Within DFT-r2SCAN, γ-brass Au5Cd8 is found to have a modulus of rigidity (G) of 33 GPa and a modulus of elasticity of 88 GPa.
Within r²SCAN+rVV10, rock-salt lead telluride [Fm-3m, No. 225] is found to have a heat of formation of -0.49 eV atom⁻¹. Experiment gives PbTe (Fm-3m) a formation enthalpy of -70.3 kJ/mol.
Within r²SCAN+U, with HSE06's ε∞, orthorhombic LiMo2O4 [Imma, No. 74] is found to have a frequency of the highest optical mode at the Γ point (LO–TO splitting included) of 635 cm^-1 and a maximum refractive index n over all polarization directions of 2.53.
rhombohedral Bi3InSe6 [R3m, No. 160] was studied in rev-vdW-DF2, where its net spin moment equals 0.00 μB per atom.
Within r²SCAN+rVV10, a (102)-oriented surface of tetragonal CaCdZn2Se4 [I-42m, No. 121] is found to have a valence band maximum below the vacuum level of 5.73 eV.
Within DFT-r2SCAN, orthorhombic Y3SiSe2 [Immm, No. 71] is found to have a density of 5.12 g cm⁻³, an E_hull (compound itself excluded from the hull) of -8 meV atom⁻¹, an atomisation energy per atom of 5.43 eV atom⁻¹ and a N(E_F) of 0.28 per eV per atom.
Within the Bethe-Salpeter equation for an X-ray absorption spectrum (on r²SCAN's bands), Li2CaHfF8 [I-4] (remark: at one of F's 2 sites) is found to have a BSE absorption cross-section at the first F K-edge peak of 1.02 Mb.
Within DFT-HSE06, monoclinic Ag2CdSiSe3S [Cm, No. 8] is found to have a computed minimum direct energy gap of 1.59 eV.